Q: What does r2SCAN give for tetragonal CO2 (P4_2/mnm) (9 GPa)?
A: The H − H(P6222) is 840.1 meV atom⁻¹.